First-principles data

Crystal	Symmetry	Theory	Volume [Å³/atom]
hexagonal TiNbCN	P-6m2	DFT-PBE	12